1. Ge2SnSiO8 (space group P1): PBE energy of mixing from GeSiO4 and GeSnO4 in the C2 structure -4.038 meV/atom